Calculations on tetragonal PdBi2O4 [I4cm, no. 108] (r2SCAN structure) with r²SCAN (remark: it has a gap, or nearly one, in some functional, so may be no metal) yield a mean Fermi velocity of 3.33 ×10⁵ m/s.

With harmonic transition-state theory on RPBE//rev-vdW-DF2, we obtain for the reaction MoCp(CO)2(NO)* → Mo(cyclo[CCHCHCHCH])(CO)2(NO)* + H* on Mo(110) precovered with 4.6 H per nm² (1.75 nm² cell) (remark: the barrier may be too high, as the path starts above the reactants' lowest state; may be too fast, as any rise to the separated fragments isn't counted) a log10 of the forward rate constant in s⁻¹ (200 °C) of -0.8, a log10 of the forward rate constant in s⁻¹ (300 °C) of 1.8, a log10 of the forward rate constant in s⁻¹ (400 °C) of 3.6 and a log10 of the reaction probability per collision from the gas (300 °C, if the layer doesn't block it) of 0.0.